First-principles data

crystal  symmetry  case  theory  result
TaNbAs2  Imm2  +1% biaxial strain in the (001) plane, other dimensions held  optB88-vdW  energy relative to the unstrained structure 4.495 meV atom⁻¹; average in-plane stress (σxx + σyy)/2 (tensile > 0) 3.902 GPa
Ba₂BiTaO₆  R3̄  under biaxial strain of +1.5% in the (101̄0) plane  CHGNet 0.3.0 (machine-learned potential)  energy relative to the unstrained structure 1.203 meV atom⁻¹; average in-plane stress (σxx + σyy)/2 (tensile > 0) 1.570 GPa
MnCo  Pm3̄m  under biaxial strain of +1.5% in the (111) plane  MEAM (force field)  energy relative to the unstrained structure 5.086 meV atom⁻¹; average in-plane stress (σxx + σyy)/2 (tensile > 0) 4.686 GPa
VPtNi  C2/c  under biaxial strain of +2.4% in the (001) plane  SevenNet-0 (machine-learned potential)  energy relative to the unstrained structure 15.29 meV atom⁻¹; average in-plane stress (σxx + σyy)/2 (tensile > 0) 7.494 GPa
Au₅Ag  P2/m  under biaxial strain of +1.2% in the (001) plane  PET-OMAD-S (machine-learned potential)  energy relative to the unstrained structure 2.113 meV atom⁻¹; average in-plane stress (σxx + σyy)/2 (tensile > 0) 1.600 GPa
MnFe₂Ni₂  I4mm  +1% [001] uniaxial strain  SevenNet-l3i5 (machine-learned potential)  energy relative to the unstrained structure 0.491 meV atom⁻¹; uniaxial tensile stress (negative in compression) 1.588 GPa
WMoS3Se  P3m1  -1.6% biaxial strain in the (0001) plane  PBE+D3(BJ)  energy relative to the unstrained structure 8.453 meV atom⁻¹; average in-plane stress (σxx + σyy)/2 (tensile > 0) -4.695 GPa
K₃As  Fm3̄m  under biaxial strain of +1% in the (110) plane  PET-OMat-S (machine-learned potential)  energy relative to the unstrained structure 0.607 meV atom⁻¹; average in-plane stress (σxx + σyy)/2 (tensile > 0) 0.279 GPa
InScN₂  Pna2₁  +2.4% [100] uniaxial strain  PET-OMAD-S (machine-learned potential)  energy relative to the unstrained structure 3.119 meV atom⁻¹; uniaxial tensile stress (negative in compression) 2.794 GPa
Mo₂S₃Te  P3m1  +1.5% [0001] uniaxial strain  PET-OMAD-S+D3(BJ) (machine-learned potential)  energy relative to the unstrained structure 1.009 meV atom⁻¹; uniaxial tensile stress (negative in compression) 1.234 GPa
Ge₃Si₂C₇  Cm  under biaxial strain of +1.2% in the (100) plane  PET-MAD-S 1.6 (machine-learned potential)  energy relative to the unstrained structure 3.719 meV atom⁻¹; average in-plane stress (σxx + σyy)/2 (tensile > 0) 4.287 GPa
Ag  R3̄m  +3% [11̄00] uniaxial strain  PET-OMAD-S (machine-learned potential)  energy relative to the unstrained structure 4.205 meV atom⁻¹; uniaxial tensile stress (negative in compression) 2.503 GPa
Bi₂Se₃  Pnma  under biaxial strain of +2% in the (100) plane  CHGNet 0.3.0+D3(BJ) (machine-learned potential)  energy relative to the unstrained structure 2.029 meV atom⁻¹; average in-plane stress (σxx + σyy)/2 (tensile > 0) 0.611 GPa
MgCNi3  Pm-3m  -2.4% biaxial strain in the (001) plane  SevenNet-0 (machine-learned potential)  energy relative to the unstrained structure 7.967 meV atom⁻¹; average in-plane stress (σxx + σyy)/2 (tensile > 0) -5.107 GPa
Cs₂GeCl₃I₃  R3m  +1.5% [0001] uniaxial strain  DFT (PBEsol)  energy relative to the unstrained structure 0.168 meV atom⁻¹; uniaxial tensile stress (negative in compression) 0.231 GPa
Au₂CuSn₃  C2/m  under biaxial strain of -3.6% in the (100) plane  PET-MAD-S 1.6 (machine-learned potential)  energy relative to the unstrained structure 22.42 meV atom⁻¹; average in-plane stress (σxx + σyy)/2 (tensile > 0) -4.799 GPa
Ga₂AlN₃  P3m1  under biaxial strain of -1.6% in the (101̄0) plane  PET-MAD-S 1.6 (machine-learned potential)  energy relative to the unstrained structure 7.040 meV atom⁻¹; average in-plane stress (σxx + σyy)/2 (tensile > 0) -6.525 GPa
InGaAs2  P3m1  -0.8% biaxial strain in the (0001) plane  GFN1-xTB (tight binding)  energy relative to the unstrained structure 1.052 meV atom⁻¹; average in-plane stress (σxx + σyy)/2 (tensile > 0) -0.841 GPa
perovskite KTaO₃  -  under biaxial strain of -2% in the (001) plane  SevenNet-l3i5 (machine-learned potential)  energy relative to the unstrained structure 15.85 meV atom⁻¹; average in-plane stress (σxx + σyy)/2 (tensile > 0) -10.12 GPa
WMoO₆  Imma  under biaxial strain of +3% in the (001) plane  DFT (PBEsol)  energy relative to the unstrained structure 33.12 meV atom⁻¹; average in-plane stress (σxx + σyy)/2 (tensile > 0) 12.78 GPa
Ba₂ZrTiO₆  P4mm  under biaxial strain of +2% in the (001) plane  DFT (PBE)  energy relative to the unstrained structure 9.810 meV atom⁻¹; average in-plane stress (σxx + σyy)/2 (tensile > 0) 5.452 GPa
Cu2Sc3GaO8  R-3m  -3% biaxial strain in the (11-20) plane  MACE-MPA-0 (machine-learned potential)  energy relative to the unstrained structure 15.90 meV atom⁻¹; average in-plane stress (σxx + σyy)/2 (tensile > 0) -7.205 GPa
B2 CoFe  Pm3̄m  -3% [110] uniaxial strain  CHGNet 0.3.0 (machine-learned potential)  energy relative to the unstrained structure -4.035 meV atom⁻¹; uniaxial tensile stress (negative in compression) 1.431 GPa
Mo₃WS₈  -  two-dimensional structure, +1.6% in-plane biaxial strain  PET-MAD-S 1.6 (machine-learned potential)  energy relative to the unstrained structure 8.439 meV atom⁻¹; average in-plane stress (tensile positive) 2.723 N/m